Calculated properties

Within PBE0, triclinic MgCaP<sub>2</sub>Te<sub>3</sub>Se<sub>3</sub> in P1, triclinic (remark: doubtful: it includes the strain energy of another functional's geometry) is found to have a mixing energy relative to CaMgP<sub>2</sub>Se<sub>6</sub> and CaMgP<sub>2</sub>Te<sub>6</sub> in the R3 structure of 6.842 meV per atom.